Simulation summary

* scandium titanium nitride (ScTi₂N₂) in Immm, (010) surface plane, film 6.2 angstroms in thickness: PBEsol density of states within about 0.2 eV of the Fermi level 0.645 states/eV per atom
* MnCoPtAl intermetallic in F-43m, (110) surface plane, film 4.2 angstroms in thickness: PBEsol density of states within about 0.2 eV of the Fermi level 0.711 states/eV per atom, largest spin moment on one atom 3.619 μB
* Ni3Si4 in C2/m, (010) surface, 7.2 Å film: PBEsol density of states within about 0.2 eV of the Fermi level 0.531 states/eV per atom
* calcium lanthanum palladium arsenide (CaLaPd₂As₂) in P-3m1: r2SCAN density of states within about 0.2 eV of the Fermi level 0.255 states/eV per atom
* Hf2Zr2VSe10 in C2/m, sheet, 2 layers: optB88-vdW density of states within about 0.2 eV of the Fermi level 0.362 states/eV per atom, spin polarisation near the Fermi level 83.97 %, largest spin moment on one atom 1.383 μB
* NbIr intermetallic, film with its surfaces parallel to the (001) planes, thickness ≈ 10 Å, V substituted for the outermost Nb: r2SCAN density of states within about 0.2 eV of the Fermi level 0.931 states/eV per atom
* Sc2Cu2Zn3 in C2/m: r2SCAN density of states within about 0.2 eV of the Fermi level 0.539 states/eV per atom
* MgPd₅Ag₄ intermetallic in P4/mmm, (101) surface plane, film 9.3 angstroms in thickness: r²SCAN+rVV10 density of states within about 0.2 eV of the Fermi level 0.319 states/eV per atom
* Mg₃PdAu intermetallic in Cmcm, (001) surface plane, film 9.4 angstroms in thickness: TM density of states within about 0.2 eV of the Fermi level 0.415 states/eV per atom
* titanium germanide (Ti₂Ge) in P-62m: optPBE-vdW density of states within about 0.2 eV of the Fermi level 0.636 states/eV per atom
* RuRh2Ga3 in P4/mmm: rev-vdW-DF2 density of states within about 0.2 eV of the Fermi level 0.297 states/eV per atom
* Ba₂Ag₆In intermetallic in P-3m1, (10-10) surface plane, film 10.9 angstroms in thickness: BLYP density of states within about 0.2 eV of the Fermi level 0.398 states/eV per atom
* CHf₂N in P4/nmm, (100) surface plane, film 8.0 angstroms in thickness: r2SCAN density of states within about 0.2 eV of the Fermi level 0.369 states/eV per atom
* cerium cobalt antimonide (CeCoSb₂) in P4/nmm: TASK (remark: doubtful) density of states within about 0.2 eV of the Fermi level 0.741 states/eV per atom, spin polarisation near the Fermi level -44.49 %, largest spin moment on one atom 1.418 μB
* Hf₅Fe₄Pd intermetallic in P4/mmm, (101) surface plane, film 12.1 angstroms in thickness: PBEsol density of states within about 0.2 eV of the Fermi level 0.796 states/eV per atom
* L21 Au₂HoIn: r2SCAN (remark: doubtful: the cell isn't fully relaxed) density of states within about 0.2 eV of the Fermi level 0.979 states/eV per atom, mean Fermi velocity 4.016 10⁵ m/s, spin polarisation near the Fermi level -58.02 %, largest spin moment on one atom 3.901 μB
* Hf₂RuAl₃ intermetallic in P6₃/mmc, (10-10) surface plane, film 13.6 angstroms in thickness: PBEsol density of states within about 0.2 eV of the Fermi level 0.827 states/eV per atom
* Au2Cu in P-62m, (10-10) surface, 19.5 Å film: vdW-DF-C09 density of states within about 0.2 eV of the Fermi level 0.288 states/eV per atom
* TaSiTe in P4/nmm, sheet, 1 layer: LDA density of states within about 0.2 eV of the Fermi level 0.438 states/eV per atom
* manganese silver sulfide (MnAg₃S₄) in I-42m: HSE06 density of states within about 0.2 eV of the Fermi level 0.271 states/eV per atom, spin polarisation near the Fermi level 98.46 %, largest spin moment on one atom 3.154 μB
* Ba₂AuCu intermetallic in Amm2: HSE06 density of states within about 0.2 eV of the Fermi level 0.620 states/eV per atom, mean Fermi velocity 4.866 10⁵ m/s
* Hf2TiMoN2 in Amm2, (010) surface, 11.2 Å film: HSE06 density of states within about 0.2 eV of the Fermi level 0.392 states/eV per atom
* ScAuIn intermetallic in P-6m2, (11-20) surface plane, film 11.6 angstroms in thickness: r2SCAN density of states within about 0.2 eV of the Fermi level 0.836 states/eV per atom
* MoCoGa in I4mm: PBEsol density of states within about 0.2 eV of the Fermi level 0.650 states/eV per atom, mean Fermi velocity 2.772 10⁵ m/s, spin polarisation near the Fermi level 26.28 %, shear modulus (Hill average) 94.55 GPa, Young's modulus (Hill average) 248.2 GPa, elastic constant C11 344.3 GPa